Relaxed structures from a DFT study of these cases:
- an O vacancy with added H near the interface of amorphous HfO2 on amorphous SiO2
- an O vacancy near the interface of amorphous HfO2 on amorphous SiO2

They can include metastable forms and reference structures, such as a clean host or a free molecule. Learned potentials proposed many of the starting structures, and made any amorphous part.

A periodic cell (HHf40O149Si35, charge -2, net moment 1 μB), relaxed in r2SCAN:
225
Lattice="11 0 0 0 11 0 0 0 24.3671" pbc="T T T"
O 7.022 3.71 0.072
Si 7.954 2.373 0.183
Hf 8.063 7.344 0.173
Hf 3.327 10.806 0.158
O 1.263 3.203 0.542
O 0.745 8.747 0.515
O 6.963 1.273 0.903
Hf 4.336 7.65 0.879
O 9.291 2.8 1.039
O 1.634 0.258 1.128
Hf 10.601 4.603 1.142
O 6.265 8.001 1.23
O 9.031 8.709 1.417
Hf 10.785 10.43 1.353
O 8.76 5.798 1.456
Hf 7.238 10.086 1.492
O 3.925 0.941 1.842
O 8.953 0.158 1.947
O 3.432 9.289 1.868
Hf 2.1 2.025 2.125
O 0.687 5.833 2.263
O 3.489 6.73 2.444
O 4.2 3.439 2.535
O 0.12 1.295 2.697
Hf 5.629 1.989 2.684
O 5.814 10.81 2.895
O 7.384 3.01 2.96
O 0.232 9.154 2.962
Hf 9.253 1.882 3.106
O 9.847 4.107 3.208
Hf 7.939 4.968 3.237
Hf 1.677 7.648 3.207
O 7.572 9.195 3.335
Hf 9.369 8.322 3.439
O 1.448 3.367 3.455
Hf 3.731 10.461 3.495
O 6.04 5.555 3.623
Hf 4.08 5.13 3.683
O 2.471 0.951 3.934
Hf 0.441 4.986 4.329
O 8.399 6.699 4.288
O 8.232 0.618 4.377
O 10.981 7.125 4.396
O 2.791 8.761 4.449
O 2.248 5.987 4.537
O 5.345 1.683 4.609
Hf 6.685 10.17 4.872
O 10.099 2.312 5.127
Hf 1.221 1.991 5.176
O 4.693 10.201 5.208
O 3.935 3.901 5.303
O 9.38 9.114 5.331
O 7.732 4.461 5.395
O 6.195 8.214 5.433
O 4.547 6.312 5.578
Hf 6.621 6.274 5.713
O 0.373 0.169 5.783
O 1.364 3.944 5.826
O 10.238 5.327 6.01
Hf 9.281 0.293 6.109
Hf 4.173 8.4 6.148
Hf 9.949 7.337 6.25
Hf 4.497 2.229 6.373
Hf 9.175 3.607 6.55
Hf 2.842 5.177 6.609
O 2.513 1.663 6.686
O 7.392 10.632 6.688
O 8.129 6.878 7.035
O 8.456 1.838 7.131
O 0.555 8.097 7.163
O 2.874 9.781 7.341
O 3.204 7.066 7.436
Hf 0.913 10.142 7.383
O 5.045 0.575 7.477
O 5.995 2.957 7.513
O 9.88 10.379 7.844
O 0.039 3.092 7.87
O 5.167 8.757 7.883
O 3.514 3.762 7.962
O 1.314 5.551 7.987
O 5.932 5.82 8.041
Hf 6.878 1.071 8.254
O 8.825 4.329 8.392
Hf 1.873 2.361 8.738
Hf 1.755 7.421 8.83
O 0.992 0.503 8.855
Hf 7.85 6.116 8.944
Hf 4.162 10.404 8.921
Hf 10.817 4.67 9.106
Hf 5.261 4.036 9.223
O 9.852 6.586 9.181
O 3.573 1.357 9.407
Hf 4.949 7.42 9.367
O 6.226 10.477 9.548
O 3.259 8.551 9.646
O 0.513 8.954 9.618
O 8.573 1.183 9.68
O 6.97 7.649 9.841
O 6.219 2.294 9.9
O 3.842 5.842 9.875
Hf 10.186 10.898 9.873
H 1.413 3.83 10.043
O 7.003 4.712 10.199
O 1.129 6.265 10.47
Hf 8.085 2.963 10.642
O 9.128 9.313 10.716
O 10.003 3.723 10.783
Hf 10.462 7.683 10.879
Hf 7.114 9.412 10.997
O 4.24 3.751 11.053
O 3.991 10.659 11.181
O 5.136 8.401 11.338
O 10.764 0.858 11.436
Hf 3.867 1.769 11.397
Hf 2.702 5.103 11.472
Hf 0.646 2.621 11.563
O 8.972 6.646 11.831
Si 4.191 9.432 12.211
O 7.244 10.948 12.188
O 7.719 2.51 12.467
O 2.285 1.5 12.591
O 0.428 7.777 12.562
O 5.266 1.63 12.842
O 1.185 4.261 12.779
Si 6.82 1.268 13.024
O 3.504 6.05 13.042
O 7.304 8.215 12.999
O 2.812 9.056 12.976
Si 8.418 7.012 13.284
O 5.206 9.759 13.469
O 0.333 2.348 13.919
Si 1.584 1.335 14.045
O 7.702 5.809 14.093
Si 0.125 7.315 14.076
Si 6.21 8.706 14.153
O 1.175 10.79 14.237
O 9.56 4.005 14.28
Si 0.234 4.128 14.291
O 9.531 7.651 14.276
O 0.378 5.8 14.446
Si 4.329 6.121 14.417
Si 2.044 9.429 14.371
O 5.404 7.359 14.506
O 7.251 0.992 14.582
O 5.012 4.654 14.63
O 1.078 8.285 14.957
O 2.69 1.813 15.104
Si 8.39 4.73 15.108
O 7.116 9.437 15.286
O 3.176 9.683 15.495
Si 7.667 10.936 15.704
O 7.179 3.831 15.762
O 3.484 6.369 15.803
O 0.67 3.872 15.884
Si 5.567 3.913 15.966
O 9.248 0.047 16.119
O 4.913 2.452 16.258
O 9.092 5.478 16.369
Si 3.393 1.967 16.539
O 0.37 1.425 16.93
Si 3.391 10.017 17.044
O 6.975 0.287 17.125
Si 0.912 2.971 17.173
O 5.025 4.788 17.244
O 3.218 0.585 17.348
Si 4.181 6.179 17.256
Si 10.002 0.687 17.413
O 2.519 3.002 17.429
O 4.923 9.764 17.37
O 5.307 7.29 17.575
Si 8.971 5.731 17.942
O 2.485 9.065 17.975
Si 6.185 10.335 18.135
O 9.152 1.839 18.203
O 7.676 6.577 18.264
O 3.058 6.442 18.4
O 10.253 6.549 18.485
O 10.275 10.551 18.547
O 0.184 3.456 18.551
O 6.994 9.017 18.614
Si 6.465 7.49 18.672
O 8.742 4.358 18.755
Si 9.684 3.105 19.072
Si 2.626 7.874 19.064
O 5.856 0.198 19.454
O 1.214 7.691 19.765
Si 10.682 7.244 19.875
Si 9.815 10.199 20.068
O 5.96 7.075 20.158
O 3.705 8.364 20.188
O 9.828 8.588 20.208
O 8.328 10.749 20.379
Si 6.91 0.469 20.643
O 9.589 2.828 20.676
O 7.104 2.057 20.775
O 10.495 6.172 21.082
Si 4.736 7.521 21.122
O 10.811 10.918 21.13
Si 8.262 2.817 21.613
O 3.898 6.255 21.671
O 7.738 4.3 21.971
O 6.253 10.908 21.999
O 5.387 8.44 22.304
Si 0.368 0.331 22.593
O 0.931 1.873 22.562
O 1.046 7.487 22.617
O 5.168 4.237 22.689
Si 10.68 6.558 22.656
O 2.563 4.113 22.756
Si 3.836 5.147 22.872
O 1.665 10.274 22.863
O 8.452 2.022 23.025
Si 6.138 9.689 23.026
Si 6.663 4.642 23.149
O 9.429 7.415 23.148
Si 1.984 2.757 23.456
Si 1.56 8.705 23.522
O 6.778 6.174 23.55
O 10.799 5.297 23.674
O 10.391 0.038 23.816
O 3.169 1.715 23.829
O 3.159 8.671 23.826
O 7.526 9.327 23.766
O 3.89 5.971 24.249
O 5.287 10.209 24.323

A periodic cell (HHf40O149Si35, charge -3), relaxed in r2SCAN:
225
Lattice="11 0 0 0 11 0 0 0 24.3671" pbc="T T T"
O 7.013 3.71 0.057
Hf 3.336 10.818 0.149
Si 7.946 2.376 0.186
Hf 8.078 7.33 0.198
O 1.281 3.181 0.523
O 0.735 8.734 0.496
O 6.951 1.28 0.902
Hf 4.345 7.666 0.87
O 9.283 2.798 1.037
O 1.622 0.24 1.075
Hf 10.589 4.599 1.149
O 6.278 7.99 1.23
Hf 10.765 10.417 1.329
O 9.049 8.712 1.418
O 8.773 5.797 1.478
Hf 7.234 10.083 1.504
O 3.904 0.966 1.836
O 8.94 0.157 1.937
O 3.441 9.302 1.863
Hf 2.04 1.984 2.128
O 0.704 5.819 2.241
O 3.512 6.741 2.427
O 4.274 3.494 2.534
O 0.101 1.263 2.647
Hf 5.63 2.008 2.688
O 0.251 9.171 2.946
O 5.814 10.809 2.889
O 7.395 3.013 2.98
Hf 9.245 1.879 3.12
O 9.863 4.092 3.205
Hf 1.697 7.656 3.195
Hf 7.962 4.97 3.32
O 7.577 9.183 3.337
O 1.433 3.337 3.445
Hf 9.394 8.339 3.449
Hf 3.745 10.469 3.499
Hf 4.119 5.158 3.693
O 6.076 5.59 3.659
O 2.444 0.925 3.934
Hf 0.465 4.987 4.309
O 8.456 6.72 4.326
O 8.235 0.609 4.375
O 0.009 7.135 4.367
O 2.808 8.762 4.435
O 2.268 5.993 4.508
O 5.309 1.68 4.598
Hf 6.703 10.152 4.889
O 10.11 2.289 5.123
Hf 1.235 1.984 5.208
O 4.714 10.186 5.202
O 3.949 3.913 5.292
O 9.406 9.129 5.335
O 7.768 4.48 5.423
O 6.221 8.2 5.466
O 4.554 6.314 5.59
O 0.393 0.161 5.802
O 1.384 3.958 5.797
Hf 6.624 6.258 5.79
O 10.257 5.326 5.971
Hf 9.297 0.298 6.12
Hf 9.946 7.309 6.226
Hf 4.181 8.396 6.153
Hf 4.496 2.252 6.384
Hf 9.254 3.601 6.621
Hf 2.84 5.173 6.615
O 2.529 1.698 6.699
O 7.41 10.628 6.694
O 8.449 1.847 7.117
O 8.16 6.877 7.072
O 0.555 8.046 7.149
O 2.884 9.78 7.296
O 3.194 7.067 7.42
Hf 0.898 10.074 7.388
O 5.062 0.584 7.458
O 6.002 2.972 7.513
O 0.026 3.137 7.789
O 3.532 3.778 7.947
O 5.163 8.765 7.891
O 9.901 10.442 7.869
O 1.319 5.526 8.001
O 5.958 5.837 8.024
Hf 6.884 1.102 8.264
O 8.822 4.315 8.45
Hf 1.838 2.344 8.802
Hf 1.769 7.386 8.837
O 1.126 0.395 8.861
Hf 4.135 10.427 8.887
Hf 7.877 6.121 8.986
Hf 5.243 4.038 9.224
Hf 10.865 4.636 9.192
O 9.871 6.578 9.219
O 3.608 1.401 9.393
Hf 4.956 7.438 9.388
O 6.218 10.508 9.538
O 3.265 8.558 9.633
O 0.549 8.934 9.573
O 8.604 1.256 9.697
H 0.242 2.183 9.821
O 6.983 7.682 9.835
Hf 10.278 0.054 9.906
O 6.228 2.32 9.892
O 3.834 5.858 9.871
O 6.957 4.756 10.227
O 1.121 6.257 10.474
Hf 8.069 3.021 10.668
O 9.17 9.402 10.666
Hf 10.461 7.742 10.849
O 9.932 3.81 10.901
O 4.186 3.728 11.026
Hf 7.161 9.459 10.953
O 3.938 10.663 11.159
O 5.142 8.43 11.336
Hf 3.803 1.756 11.396
Hf 2.618 5.043 11.407
O 10.7 0.776 11.641
Hf 0.566 2.582 11.621
O 8.951 6.71 11.792
Si 4.181 9.451 12.197
O 7.211 10.981 12.166
O 7.668 2.546 12.489
O 0.427 7.778 12.546
O 2.249 1.504 12.636
O 5.217 1.64 12.841
O 1.177 4.229 12.821
Si 6.774 1.291 13.01
O 3.424 6.032 13.011
O 7.319 8.274 12.978
O 2.815 9.076 12.997
Si 8.415 7.053 13.253
O 5.187 9.802 13.458
O 0.298 2.349 13.989
O 7.692 5.838 14.043
Si 1.548 1.332 14.08
Si 0.129 7.315 14.057
Si 6.186 8.722 14.104
O 9.551 4.038 14.35
Si 0.231 4.133 14.323
Si 4.289 6.133 14.35
O 9.535 7.659 14.258
O 1.172 10.781 14.298
O 5.38 7.361 14.382
Si 2.053 9.427 14.397
O 0.377 5.806 14.463
O 7.209 0.993 14.567
O 4.981 4.672 14.596
O 1.083 8.274 14.954
O 2.658 1.805 15.137
Si 8.355 4.791 15.104
O 7.055 9.427 15.283
O 3.178 9.658 15.547
O 7.152 3.869 15.737
Si 7.575 10.936 15.697
O 3.529 6.435 15.782
O 0.657 3.889 15.932
Si 5.54 3.93 15.926
O 9.141 0.031 16.167
O 4.909 2.463 16.213
O 8.954 5.617 16.377
Si 3.407 1.97 16.539
O 0.331 1.4 16.914
O 6.777 0.289 17.064
Si 3.356 10.007 17.097
Si 0.905 2.937 17.182
O 4.974 4.763 17.22
Si 4.293 6.24 17.199
O 3.322 0.587 17.357
Si 9.971 0.653 17.418
O 5.594 7.182 17.402
O 2.509 2.961 17.454
O 4.824 9.599 17.574
Si 9.002 5.727 17.969
O 2.356 9.154 18.037
Si 6.138 10.298 18.141
O 9.13 1.779 18.249
O 3.253 6.619 18.38
O 10.36 6.449 18.471
O 7.077 9.037 18.523
O 10.279 10.507 18.528
O 0.194 3.382 18.581
O 7.841 6.609 18.589
O 8.757 4.296 18.665
Si 6.556 7.509 18.651
Si 9.683 3.063 19.076
Si 2.637 7.951 19.09
O 5.873 0.144 19.482
O 1.265 7.575 19.782
Si 10.722 7.178 19.867
O 5.868 7.186 20.079
Si 9.837 10.154 20.054
O 9.888 8.542 20.174
O 3.639 8.477 20.267
O 8.346 10.681 20.394
Si 6.94 0.428 20.653
O 9.587 2.842 20.685
O 7.133 2.019 20.757
O 10.49 6.137 21.091
Si 4.696 7.58 21.118
O 10.825 10.904 21.101
Si 8.257 2.808 21.615
O 3.892 6.279 21.641
O 7.715 4.288 21.95
O 6.278 10.903 22.02
O 5.399 8.438 22.314
O 0.936 1.864 22.541
Si 0.373 0.322 22.572
O 1.047 7.473 22.611
O 2.566 4.117 22.74
O 5.162 4.262 22.669
Si 10.677 6.547 22.661
Si 3.827 5.17 22.849
O 1.66 10.261 22.836
O 8.444 2.021 23.027
Si 6.156 9.681 23.043
Si 6.657 4.648 23.141
O 9.43 7.409 23.151
Si 1.998 2.748 23.436
O 6.797 6.176 23.543
Si 1.559 8.701 23.51
O 10.791 5.285 23.674
O 10.383 0.03 23.784
O 3.19 1.697 23.762
O 3.159 8.681 23.817
O 7.541 9.321 23.778
O 3.885 5.998 24.22
O 5.295 10.193 24.335

A periodic cell (HHf40O149Si35, charge -3), relaxed in r2SCAN:
225
Lattice="11 0 0 0 11 0 0 0 24.3671" pbc="T T T"
O 7 3.723 0.044
Hf 3.327 10.82 0.147
Si 7.925 2.384 0.176
Hf 8.068 7.34 0.175
O 1.262 3.181 0.516
O 0.717 8.729 0.484
O 6.929 1.294 0.9
Hf 4.332 7.662 0.868
O 9.263 2.806 1.026
O 1.605 0.226 1.061
Hf 10.579 4.601 1.138
O 6.265 7.993 1.214
Hf 10.742 10.41 1.312
O 9.036 8.714 1.406
O 8.758 5.808 1.464
Hf 7.212 10.084 1.497
O 3.88 0.972 1.837
O 8.916 0.156 1.919
O 3.431 9.302 1.86
Hf 2.004 1.969 2.12
O 0.698 5.812 2.233
O 3.5 6.742 2.427
O 4.277 3.506 2.538
O 0.071 1.257 2.611
Hf 5.612 2.009 2.684
O 0.233 9.166 2.934
O 5.79 10.805 2.881
O 7.376 3.022 2.972
Hf 9.221 1.877 3.1
O 9.845 4.101 3.195
Hf 1.682 7.653 3.189
Hf 7.942 4.981 3.289
O 7.559 9.181 3.326
O 1.412 3.323 3.445
Hf 9.376 8.335 3.433
Hf 3.72 10.467 3.498
Hf 4.111 5.163 3.697
O 6.064 5.612 3.651
O 2.4 0.907 3.916
Hf 0.46 4.979 4.303
O 8.442 6.715 4.32
O 8.211 0.606 4.359
O 10.993 7.126 4.352
O 2.784 8.759 4.434
O 2.257 5.991 4.505
O 5.297 1.67 4.597
Hf 6.675 10.155 4.874
O 10.087 2.277 5.087
Hf 1.224 1.976 5.214
O 4.686 10.185 5.203
O 3.957 3.917 5.301
O 9.394 9.126 5.317
O 7.737 4.478 5.399
O 6.202 8.203 5.452
O 4.544 6.318 5.596
O 0.37 0.155 5.803
O 1.387 3.955 5.797
Hf 6.614 6.269 5.783
O 10.249 5.313 5.968
Hf 9.276 0.279 6.103
Hf 9.936 7.305 6.207
Hf 4.16 8.393 6.156
Hf 4.495 2.246 6.387
Hf 9.204 3.58 6.546
Hf 2.838 5.16 6.625
O 2.546 1.66 6.65
O 7.382 10.623 6.678
O 8.432 1.831 7.099
O 8.157 6.881 7.067
O 0.53 8.035 7.149
O 2.856 9.767 7.329
O 3.174 7.056 7.422
Hf 0.872 10.074 7.393
O 5.046 0.576 7.471
O 6.004 2.961 7.532
O 0.009 3.066 7.738
O 5.157 8.752 7.88
O 9.858 10.406 7.852
O 3.534 3.766 7.956
O 1.327 5.491 8.047
O 5.962 5.835 8.026
Hf 6.873 1.09 8.26
O 8.815 4.317 8.371
O 1.031 0.45 8.832
Hf 1.828 2.341 8.803
Hf 1.757 7.393 8.841
Hf 4.141 10.409 8.904
Hf 7.888 6.112 8.98
Hf 10.805 4.547 9.1
Hf 5.243 4.043 9.243
O 9.883 6.533 9.252
O 3.565 1.358 9.402
Hf 4.971 7.431 9.386
O 6.219 10.482 9.54
O 3.272 8.54 9.642
O 0.53 8.952 9.567
O 8.565 1.228 9.674
O 6.994 7.665 9.843
Hf 10.239 0.016 9.884
O 6.196 2.297 9.918
O 3.897 5.833 9.888
H 1.498 3.866 10.146
O 6.993 4.723 10.21
O 1.213 6.354 10.538
Hf 8.052 2.971 10.685
O 9.164 9.375 10.693
O 9.926 3.786 10.839
Hf 10.478 7.723 10.871
Hf 7.155 9.443 10.971
O 4.204 3.739 11.07
O 3.965 10.655 11.176
O 5.154 8.416 11.347
Hf 3.816 1.761 11.391
Hf 0.592 2.632 11.506
Hf 2.674 5.123 11.485
O 10.647 0.889 11.551
O 8.977 6.695 11.825
Si 4.196 9.44 12.21
O 7.21 10.974 12.178
O 7.653 2.539 12.51
O 2.228 1.534 12.588
O 0.4 7.836 12.582
O 1.198 4.245 12.801
O 5.207 1.619 12.86
Si 6.764 1.277 13.03
O 7.325 8.258 12.996
O 2.822 9.062 12.991
O 3.478 6.074 13.074
Si 8.423 7.039 13.278
O 5.2 9.78 13.477
O 0.325 2.37 14.047
Si 1.565 1.354 14.053
O 7.688 5.824 14.056
Si 0.126 7.327 14.085
Si 6.212 8.722 14.136
O 1.182 10.798 14.249
Si 0.249 4.13 14.321
O 9.568 4.052 14.34
O 9.528 7.641 14.302
O 0.406 5.813 14.448
Si 4.332 6.143 14.421
Si 2.048 9.437 14.38
O 5.419 7.368 14.472
O 7.209 0.991 14.583
O 5.009 4.672 14.639
O 1.081 8.295 14.973
O 2.713 1.785 15.097
Si 8.371 4.783 15.111
O 7.097 9.435 15.296
O 3.179 9.675 15.521
Si 7.618 10.943 15.707
O 7.181 3.853 15.76
O 3.544 6.418 15.838
O 0.659 3.926 15.95
Si 5.571 3.914 15.96
O 9.193 0.053 16.14
O 4.935 2.445 16.228
O 8.972 5.615 16.379
Si 3.422 1.957 16.52
O 0.367 1.412 16.918
O 6.864 0.286 17.099
Si 3.381 10.004 17.069
Si 0.928 2.954 17.181
O 5.01 4.744 17.261
Si 4.295 6.204 17.259
O 3.307 0.581 17.35
Si 10.003 0.668 17.407
O 2.536 2.97 17.421
O 5.562 7.181 17.483
O 4.873 9.63 17.489
Si 9.024 5.736 17.969
O 2.414 9.117 18.011
Si 6.162 10.298 18.139
O 9.163 1.795 18.237
O 3.232 6.559 18.429
O 10.377 6.475 18.461
O 10.287 10.512 18.516
O 0.232 3.384 18.596
O 7.852 6.606 18.585
O 7.066 9.027 18.569
O 8.796 4.309 18.676
Si 6.564 7.495 18.7
Si 9.716 3.069 19.08
Si 2.654 7.933 19.092
O 5.861 0.148 19.472
O 1.267 7.622 19.79
Si 10.728 7.2 19.861
Si 9.834 10.166 20.04
O 5.908 7.153 20.139
O 3.678 8.467 20.245
O 9.877 8.554 20.168
O 8.344 10.701 20.377
Si 6.932 0.437 20.639
O 7.126 2.027 20.742
O 9.592 2.836 20.686
O 10.495 6.149 21.077
Si 4.706 7.572 21.133
O 10.825 10.911 21.088
Si 8.252 2.81 21.604
O 3.874 6.287 21.651
O 7.714 4.291 21.937
O 6.273 10.907 22.006
O 5.384 8.446 22.33
O 0.929 1.865 22.535
Si 0.367 0.322 22.562
Si 10.674 6.551 22.65
O 1.047 7.471 22.606
O 2.556 4.118 22.739
O 5.155 4.266 22.651
Si 3.818 5.168 22.849
O 1.653 10.259 22.828
O 8.424 2.022 23.019
Si 6.147 9.694 23.038
Si 6.651 4.655 23.122
O 9.426 7.416 23.135
Si 1.986 2.748 23.432
O 6.79 6.184 23.52
Si 1.551 8.701 23.504
O 10.779 5.288 23.664
O 10.371 0.028 23.768
O 3.179 1.7 23.762
O 3.149 8.682 23.819
O 7.534 9.331 23.77
O 3.882 5.989 24.225
O 5.292 10.213 24.331

A periodic cell (HHf40O149Si35, charge +3), relaxed in r2SCAN:
225
Lattice="11 0 0 0 11 0 0 0 24.3671" pbc="T T T"
O 7.028 3.609 0.136
Hf 8.008 7.334 0.064
Si 8.021 2.303 0.153
Hf 3.232 10.675 0.221
O 0.731 8.566 0.453
O 1.147 3.261 0.564
O 7.06 1.157 0.884
Hf 4.313 7.534 0.89
O 9.339 2.756 1.03
Hf 10.58 4.652 1.102
O 6.228 8.027 1.24
Hf 10.767 10.168 1.23
O 1.522 0.171 1.338
O 8.712 5.72 1.262
O 9.018 8.613 1.433
Hf 7.306 10.022 1.493
O 3.921 0.789 1.839
O 3.373 9.183 1.889
O 9.112 0.113 1.986
Hf 2.205 2.069 2.009
O 4.165 3.247 2.347
O 0.55 5.908 2.372
Hf 5.669 1.846 2.473
O 3.361 6.632 2.465
O 5.807 10.714 2.837
O 7.38 2.899 2.856
Hf 7.763 4.883 2.891
O 0.267 1.676 3.011
O 0.214 9.017 2.988
Hf 9.287 1.891 3.052
O 9.748 4.159 3.186
Hf 1.659 7.574 3.277
O 1.781 3.638 3.401
O 5.805 5.428 3.365
O 7.651 9.243 3.388
Hf 3.79 4.869 3.504
Hf 9.359 8.237 3.495
Hf 3.673 10.411 3.482
O 2.618 1.057 3.924
O 8.178 6.618 3.949
O 8.259 0.625 4.378
Hf 0.294 4.978 4.372
O 5.553 1.602 4.473
O 2.757 8.742 4.537
O 2.147 5.956 4.648
O 10.856 7.039 4.609
Hf 6.646 10.256 4.793
Hf 1.142 2.035 4.93
O 7.427 4.425 5.138
O 9.976 2.448 5.176
Hf 6.488 6.339 5.23
O 4.639 10.29 5.232
O 3.939 3.874 5.293
O 6.106 8.309 5.344
O 9.325 8.957 5.477
O 0.315 0.226 5.642
O 4.489 6.357 5.634
O 1.259 3.846 5.889
Hf 9.263 0.349 6.093
Hf 4.553 2.086 6.07
O 10.055 5.211 6.12
Hf 4.17 8.436 6.191
Hf 8.746 3.665 6.327
O 2.525 1.576 6.505
Hf 9.861 7.282 6.462
Hf 2.814 5.217 6.556
O 7.37 10.625 6.672
O 7.831 6.605 6.86
O 8.471 1.842 7.159
O 0.553 8.139 7.24
Hf 0.956 10.144 7.168
O 6.061 2.866 7.293
O 2.9 9.791 7.293
O 4.94 0.634 7.525
O 3.249 7.011 7.653
O 9.984 10.447 7.835
O 3.473 3.756 7.919
O 1.209 5.621 7.912
O 5.105 8.754 8.016
Hf 6.862 0.929 8.175
Hf 2.144 2.15 8.373
O 8.828 4.208 8.383
O 5.553 5.757 8.378
O 1.173 0.366 8.774
O 0.512 3.051 8.831
Hf 7.599 6.102 8.824
O 9.599 6.789 8.878
Hf 1.677 7.432 8.9
Hf 5.296 3.814 8.952
Hf 10.731 4.787 9.033
Hf 4.096 10.397 8.96
Hf 4.722 7.381 9.444
O 3.581 1.464 9.545
O 8.595 1.107 9.567
O 6.155 10.502 9.564
O 3.106 8.7 9.666
O 6.846 7.625 9.795
O 0.434 8.935 9.794
Hf 10.301 10.91 9.81
O 6.237 2.208 9.861
O 6.982 4.591 10.06
Hf 8.181 2.976 10.263
O 0.626 6.182 10.351
O 3.177 6.237 10.518
O 9.049 9.389 10.62
O 4.205 3.828 10.726
Hf 10.159 7.671 10.707
O 9.931 3.952 10.826
H 3.765 4.719 10.768
Hf 7.036 9.399 10.958
O 10.747 1.213 11.277
O 5.063 8.476 11.281
O 3.985 10.793 11.323
Hf 4.261 1.867 11.467
O 8.751 6.647 11.725
Hf 1.93 6.07 12.124
Si 4.157 9.459 12.217
O 7.346 10.914 12.162
O 8.307 2.388 12.29
O 2.61 2.189 12.433
Hf 10.379 2.722 12.428
O 0.424 7.433 12.492
O 5.741 1.908 12.772
O 7.093 8.19 12.939
O 2.817 8.799 12.877
Si 7.209 1.289 12.966
O 0.814 4.505 13.059
Si 8.22 7.022 13.182
O 3.292 6.161 13.489
O 5.126 9.807 13.497
O 2.004 0.022 13.758
Si 1.962 1.621 13.812
O 0.424 2.064 13.946
O 7.658 5.788 14.042
O 9.365 7.805 14.036
Si 10.95 7.614 14.076
Si 6.151 8.775 14.203
Si 2.166 9.521 14.229
O 9.63 4.155 14.377
O 7.66 1.073 14.499
Si 0.212 4.662 14.629
O 0.732 8.888 14.611
Si 4.313 6.202 14.741
O 5.379 7.447 14.68
O 5.035 4.749 14.824
O 0.369 6.266 14.843
O 2.876 2.158 15.002
Si 8.32 4.832 15.18
O 7.207 9.529 15.159
O 3.112 9.358 15.5
Si 7.856 10.962 15.662
O 7.213 3.845 15.81
O 0.72 3.987 15.979
Si 5.605 3.938 16.126
O 3.504 6.386 16.128
O 9.415 10.969 16.113
O 8.989 5.705 16.348
O 5.013 2.449 16.356
Si 3.465 1.988 16.493
O 0.447 1.465 16.883
O 7.089 0.346 17.017
O 3.185 0.507 17.046
Si 3.473 9.927 16.972
O 5.053 9.82 17.135
Si 0.988 2.97 17.237
Si 10.125 0.666 17.413
O 2.591 2.968 17.445
O 5.124 4.775 17.443
Si 4.273 6.164 17.544
O 5.394 7.304 17.726
Si 9 5.785 17.974
Si 6.27 10.379 18.005
O 2.713 9.047 18.074
O 9.235 1.803 18.173
O 10.346 6.543 18.421
O 7.764 6.598 18.519
O 7.09 9.079 18.52
O 10.414 10.541 18.54
O 0.251 3.43 18.601
O 8.806 4.319 18.59
O 3.189 6.43 18.708
Si 6.563 7.577 18.796
Si 9.719 3.086 19.044
Si 2.699 7.909 19.229
O 5.9 0.226 19.32
Si 10.703 7.26 19.828
O 1.208 7.785 19.75
Si 9.853 10.179 20.028
O 9.791 8.568 20.148
O 6.027 7.273 20.29
O 8.386 10.796 20.297
O 3.671 8.4 20.441
Si 6.925 0.432 20.556
O 9.553 2.851 20.643
O 7.07 2.015 20.798
O 10.482 6.154 21.007
O 10.861 10.841 21.122
Si 4.76 7.517 21.264
Si 8.242 2.785 21.593
O 3.993 6.172 21.731
O 6.252 10.747 21.848
O 7.707 4.249 22.022
O 1.029 7.463 22.505
O 5.383 8.334 22.535
Si 0.371 0.271 22.58
O 0.913 1.817 22.589
Si 10.656 6.54 22.575
O 2.539 4.047 22.765
O 5.14 4.092 22.788
Si 3.834 5.051 22.905
O 1.686 10.232 22.935
O 8.494 1.978 23.002
Si 6.096 9.704 23.035
O 9.393 7.392 23.076
Si 6.63 4.543 23.202
Si 1.883 2.76 23.5
Si 1.573 8.604 23.465
O 10.818 5.324 23.643
O 6.703 6.075 23.631
O 7.493 9.372 23.812
O 10.378 10.931 23.784
O 3.146 8.563 23.858
O 2.97 1.74 24.163
O 5.193 10.334 24.237
O 3.85 5.851 24.309
